Computed values

Q: What does r2SCAN+rVV10 give for the (110) surface of Mn4Co3Ni (space group P4/mmm) (10.0 Å film)?
A: The D(E) averaged from about 0.2 eV below to about 0.2 eV above E_F is 0.608 states/eV per atom, the spin polarization near the Fermi level is 39.76 % and the max. atomic spin moment m_s is 3.829 μ_B.

Q: What does HSE06 hybrid DFT give for the (001) face of Au₆Sn₂Bi (space group C2/c) (3.5 Å thick) (remark: doubtful: it includes the strain energy of another functional's geometry)?
A: The E_surf is 0.60 J/m2.

Q: What does HSE06+D3 give for a two-dimensional structure of Mg₂SeI₂ (space group P3̄m1) (thickness 1 layer)?
A: The cleavage energy E_cl is 0.15 J/m2.

Task: estimate the r2SCAN meta-GGA result for substitutional selenium on the bromine site (5-fold site) in K₂NiBr₅ (space group P4/mmm) (1-in-20 replacement) (remark: doubtful: the cells may differ in a second way, such as a distortion that only some of them made, so their differences needn't come from the stated change).
Answer: mean dopant–nearest-neighbour distance 2.261 angstrom and ΔV/V (per-atom volumes) 0.815 %